Calculated properties

Formula & Symmetry & Case & Method & Remark & Result \\
\hline
Pb₂₃HgO₂₄ & Amm2 & - & r2SCAN+rVV10 & - & rigidity modulus 16 GPa; Young's modulus 41 GPa \\
K₂Mg₂Si₂O₇ & P3̄1m & - & G0W0 from r2SCAN & - & computed E_g^dir (G0W0+SOC) 8.65 eV; computed E_g,dir − E_g (G0W0+SOC) 0.00 eV \\
Ta₁₁Al₄ & P2/m & - & r²SCAN & - & r2SCAN-calculated fluorine adsorption energy ΔE_F -2.513 eV \\
GeNbTe₆ & P2₁/m & NM calculation & r2SCAN+rVV10 & - & formation enthalpy -0.1 eV per atom \\
Mn10Ge3Si3 & P-62m & - & r²SCAN & - & density 6.65 g/cm3; energy above the convex hull of competing phases 13 meV atom⁻¹; cohesive energy 3.89 eV per atom; density of states at the Fermi energy 0.37 per eV per atom \\
Ca₄Nb₆O₁₉(211) surface & I23 & - & band alignment (HSE06, as a correction to r2SCAN+rVV10) & from the mean of two faces 0.3 eV apart; the crystal distorts in a learned potential & limiting carrier injection barrier from rutile TiO₂ (HSE06) -0.53 eV; HSE06 hole injection barrier from rutile TiO₂ -0.53 eV; CBO with respect to rutile TiO₂ (HSE06, lowest-energy surface) 0.67 eV \\
MgV₂O₆ (magnesium metavanadate) & C2/m & (101̄) face & r²SCAN & - & surface energy per unit area 0.6 J/m² \\
Ba₂Bi₂O₅ & P2₁/c & - & HSE06+D3 & - & magnetization M 0.0 μB per atom \\
Sc3Ga5 & Pnma & - & r2SCAN+rVV10 & - & density 5.62 g/cm3; energy above the convex hull of competing phases -17 meV atom⁻¹; cohesive energy 4.15 eV per atom; density of states at the Fermi energy 0.46 per eV per atom \\
SrBi2 & Cmcm & - & r2SCAN+rVV10 & - & volume per atom 33 Å3/atom \\
Y₂AlGe₃ & Pnma & - & r²SCAN & - & average formation energy E_f for a vacancy set 0.65 eV \\
RbZn₄(BO₃)₃ & P2/c & Hᵢ & derived from the study of a defect (r2SCAN, against HSE06's band edges), and from the study of self-trapping (r2SCAN, with the carrier's self-interaction removed) & - & reaction energy for replacement of a hole by a proton -1.07 eV \\
Pd₆Ag₂S & Fm3̄m & - & HSE06 & - & volume per atom 16 Å3/atom \\
Ba₂ZnS₃ & Pnma & - & r²SCAN & - & energy above the convex hull of competing phases -13 meV atom⁻¹ \\
BiB15Se16 & Cm & - & DD-RSH-CAM with spin-orbit coupling & - & computed electronic band gap 1.8 eV \\
VNi₂Pt & I4/mmm & - & r²SCAN & - & formation enthalpy -0.3 eV per atom \\